First-principles data

RPBE run on Si dangling bond (backed by two Si and one O) near the interface of SiO2 on Si(001) (model 3), 0.7 Å into the Si from interface 2, total charge 0, reaction: Si• + H2O → Si-OH + H (remark: one path at one site in one model; the released atom ends up bonded, not free; an end point may not be fully relaxed; not checked against measurements) finished: Ea (forward) = 0.04 eV
r²SCAN run on an O vacancy near the interface of amorphous HfO2 on amorphous InGaZnO4, 1.0 Å into the amorphous InGaZnO4 from interface 1, total charge +1, reaction: H in the O vacancy → the vacancy + H on a nearby anion (remark: one path at one site in one model; may include a change elsewhere in the stack; not checked against measurements) finished: Ea (forward) = 0.63 eV
HISS run on Si dangling bond bonded to two C atoms and one N atom near the interface between nitrided SiO₂ and 4H-SiC(112̄0), 0.6 Å into the 4H-SiC from interface 1, total charge 0, reaction: Si• + H2 → Si-H + H (remark: one path at one site in one model; the same calculation in HSE06 missed its lab check) finished: Ea (forward) = 0.55 eV, activation energy for the reverse reaction, Ea,r = 0.07 eV, energy change of the reaction (products minus reactants) = 0.48 eV
HSE06 run on regular network O atom close to the interface of amorphous SiO2 on amorphous InGaZnO4, 0.8 Å into the amorphous InGaZnO4 from interface 1, total charge +1, reaction: O-H → H on another O, sought towards the channel's middle (remark: one path at one site in one model; may include a change elsewhere in the stack; not checked against measurements) finished: Ea (forward) = 1.17 eV, activation energy for the reverse reaction, Ea,r = 0.51 eV, energy change of the reaction (products minus reactants) = 0.65 eV
RPBE run on a Si dangling bond (backed by two O and one Si) near the interface of SiO2 on Si0.75Ge0.25(110) strained to Si, 1.4 Å into the amorphous SiO2 from interface 1, total charge 0, reaction: Si-H + H2O → Si-OH + H2 (remark: one path at one site in one model; not checked against measurements) finished: Ea (forward) = 1.66 eV
r²SCAN run on a regular O atom near the interface of amorphous Al2O3 on amorphous InGa3Zn2O8, 0.7 Å into the amorphous Al2O3 from interface 1, total charge +1, reaction: O-H → H on another O, sought towards the channel's middle (remark: one path at one site in one model; the reactants have a lower arrangement; not checked against measurements) finished: Ea (forward) = 0.34 eV, energy change of the reaction (products minus reactants) = -1.15 eV
HISS run on an O vacancy near the interface of amorphous Al2O3 on amorphous InGaZn4O7, 1.3 Å into the amorphous Al2O3 from interface 2, total charge +1, reaction: H in the O vacancy → the vacancy + H on a nearby anion (remark: one path at one site in one model; not checked against measurements) finished: Ea (forward) = 2.06 eV
HSE06 run on silicon dangling bond with two Si neighbors and one O neighbor, near the interface of a HfO2/SiO2 bilayer on Si(001), 0.5 Å into the Si from interface 4, the lower (001) face of Si against SiO2, total charge 0, reaction: Si-H + HCl → Si-Cl + H2 (remark: one path at one site in one model; not checked against measurements) finished: Ea (forward) = 1.14 eV, activation energy for the reverse reaction, Ea,r = 1.40 eV, energy change of the reaction (products minus reactants) = -0.27 eV